At the optB88-vdW level, C₁₂H₂₀CoN₂O₁₂ (C2/m, No. 12) (at 2 GPa) shows a net magnetic moment of 0.1 μB/atom.
According to SOGGA, ordered Mg₀.₂₅Cd₀.₇₅Se₀.₇₅Te₀.₂₅ (Pmm2, No. 25) (+1% biaxial strain in the (001) plane) has a density of states within about 0.2 eV of the Fermi level of 0.215 states/eV per atom, an energy relative to the unstrained cell of 1.438 meV/atom and a mean in-plane stress, positive in tension of 1.118 GPa.
According to PBEsol+SOC, Al₄CoU (P-62m, No. 189) (remark: doubtful) has a density of states within about 0.4 eV of the Fermi level of 1.144 states/eV per atom, a largest spin moment on one atom of 1.058 μB and a largest orbital moment on one atom, in size of 1.084 μB.
At the DFT-r2SCAN level, CuRhF₆ (Cm, No. 8) shows a largest spin moment on one atom of 1.106 μB.
At the MACE-MPA-0 (machine-learned potential) level, AgMoZr₂ (P4/mmm, No. 123) (remark: without LO-TO splitting) shows a highest zone-center phonon frequency of 175 cm-1.
According to DFT-PBEsol, CrScO₄ (I4₁/amd, No. 141) (no spin) has a volume of 11 Å³/atom.
At the r2SCAN+rVV10 level, MgCoMn₂ (F-43m, No. 216) (remark: not the ground state; doubtful: it includes the strain energy of another functional's geometry) shows a formation energy of 0.2 eV/atom.
According to r2SCAN+D4, Al2SeSCl2 (Pm) (+2.4% uniaxial strain along [010]) has a volume of 25 Å³/atom.
At the DFT-HSE06 level, ordered In₀.₂Ga₀.₂Al₀.₆Sb (R3m, No. 160) (-1.5% biaxial strain in the (0001) plane) shows a theoretical band gap of 1.0 eV.
According to PET-OMat-S (machine-learned potential), Ta4Nb4Mo (I4/mmm) has a shear modulus (Hill average) of 20.37 GPa, a Young's modulus (Hill average) of 58.92 GPa, an elastic constant C11 of 248.8 GPa, an elastic constant C12 of 150.2 GPa, an elastic constant C13 of 150.6 GPa and an elastic constant C33 of 251.5 GPa.
At the DFT-r2SCAN level, Ta₃ZrGe₂ (Fmm2, No. 42) shows a formation energy of -0.4 eV/atom.
According to PET-OMAD-S (machine-learned potential), Au2Ag6As (Immm) (on the lattice of Au2Ag6Sb) has a bulk modulus of 94 GPa.